Computed values

* SrTiF6 (strontium hexafluorotitanate) (R3, #146): PBE0 formation energy -3.76 eV per atom
* Nb3W2Ge3 (C2/m, #12): r²SCAN formation energy -0.29 eV per atom